First-principles data

Ti4TaGe3 (I4/mcm), neutral missing Ti atom, 32-atom cell; r²SCAN; electronic density of states near the Fermi level (within about 0.4 eV) 0.746 states/eV per atom
SrPd3Au2 (P6/mmm), neutral Pd interstitial, 36-atom cell; r²SCAN; electronic density of states near the Fermi level (within about 0.4 eV) 0.541 states/eV per atom
Sc4IrCu2Zn (R-3m), (10-10) face, 6.6 Å film; MACE-MPA-0 (machine-learned potential); specific surface energy 1.42 J/m²
ZrWO4 (I41/amd); r2SCAN+SOC; electronic density of states near the Fermi level (within about 0.4 eV) 0.641 states/eV per atom
WCr (Imma); PET-OMat-S (machine-learned potential); average volume per atom 14.0 Å3/atom
RbPtO6I (P312), (11-20) face, 5.2 Å film; vdW-DF2; E_vac − E_CBM 4.70 eV
L12 TiIr3 (Pm-3m); GGA-PBEsol; theoretical band gap 0.00 eV
HfTiSi2 (C2); HSE; theoretical band gap 0.00 eV